Computed values

Bi<sub>2</sub>SbAu<sub>3</sub>F<sub>18</sub> in Immm / DFT-PBEsol / formation energy: -1.69 eV/atom
TaNbMoRh in F-43m / r2SCAN+D3(BJ) / density of states within about 0.4 eV of the Fermi level: 0.844 states/eV per atom
ordered Ca<sub>5</sub>N<sub>2</sub>Se<sub>1.5</sub>S<sub>0.5</sub> in P1 / DFT-HSE06 / calculated band gap: 2.15 eV
Hf2Ta3Nb3C8 in C2/m / PET-OMat-S (machine-learned potential) / bulk modulus: 281 GPa
In5AsP3Sb in P1 / DFT-HSE06 / calculated band gap: 0.86 eV
SrO2 in Pnma / DFT-r2SCAN / formation energy: -2.08 eV/atom; vs experimental value: SrO2 (I4/mmm): formation enthalpy = -633.4 kJ/mol (298 K)
CaWO<sub>4</sub> in I4<sub>1</sub>/a, substitutional strontium impurity at the calcium site, 12.5% Sr / DFT-HSE06 / calculated widest gap near the Fermi level: 5.628 eV / calculated gap between filled and empty levels: 5.628 eV
BaRh<sub>2</sub>GeP in I4mm, (100) facet, 4.0 Å film / DFT-PBEsol / surface energy: 1.31 J/m2
Zr<sub>3</sub>GeO<sub>8</sub> in Fmm2, substitutional phosphorus impurity at the oxygen site (3-fold site), 1 in 16 / HSE12 / calculated widest gap near the Fermi level: 2.027 eV / calculated gap between filled and empty levels: 2.027 eV / net spin moment of the cell: 1 μB / largest spin moment on one atom: 0.340 μB
Ag<sub>5</sub>Al in Cmmm / DFT-HSE06 (remark: doubtful: it includes the strain energy of another functional's geometry) / formation energy: -0.03 eV/atom
AgBC<sub>4</sub>N<sub>4</sub> in P-43m, substitutional lutetium impurity at the silver site, 1 in 4 / DFT-HSE06 / lattice constant a: 5.770 Å / mean distance from the doped site to its 4 nearest neighbours: 2.205 Å / change in volume per atom: -0.847 %
KAlTi<sub>2</sub>O<sub>6</sub> in C2/c, (110) facet, 13.5 Å film / DFT-HSE06 / calculated band gap: 5.57 eV
CoAl<sub>5</sub> in I4/mcm, neutral native cobalt interstitial, 24-atom cell / AM05 / density of states within about 0.4 eV of the Fermi level: 0.364 states/eV per atom
Sr<sub>2</sub>GdO<sub>4</sub> in Pbam, (010) facet, 15.1 Å film / DFT-HSE06 (remark: doubtful) / electron affinity: 3.95 eV
ordered Sn<sub>0.25</sub>Ge<sub>0.75</sub>Se<sub>0.875</sub>Te<sub>0.125</sub> in Pm, neutral vacancy on the selenium sublattice (site 4 of 7), 32-atom cell / DFT (LDA) / calculated gap between filled and empty levels: 0.095 eV
MgZrN2, (001) film, about 11 Å thick ({11-20} on the underlying hexagonal axes), with Ca for the outermost Mg / HSEsol / calculated band gap: 2.16 eV